We ran HSE06 hybrid DFT on vanadium (V, which isn't a vacancy) on Si's site next to interstitial H in 4H-SiC (space group P63mc) (4H polytype, charge +1, spin 1/2, on the quasi-cubic site of Si, about C1 symmetry, nucleus: Si with 4 C at 1.85 to 1.95 Å and 1 V at 2.58 Å, 2.58 Å from the atom with the most spin) (remark: the isotropic part lacks core polarization) and found that its ²⁹Si Fermi contact term is -14.5 MHz and its anisotropic part b of the silicon-29 hyperfine interaction (where A∥ = a + 2b) is -0.55 MHz. We ran PBEsol on HSE06 geometries on a complex of a substitutional gold impurity and interstitial manganese in Si (charge +1, spin 3/2, about C3v symmetry, nucleus: Si with 4 Si at 2.33 to 2.36 Å, 6.01 Å from the atom with the most spin, mean of 3 alike) (remark: may be spin-contaminated; sensitive to the k-mesh; the isotropic part lacks core polarization) and found that its ²⁹Si Fermi contact term is 1.35 MHz and its anisotropic part b of the silicon-29 hyperfine interaction (where A∥ = a + 2b) is 0.71 MHz.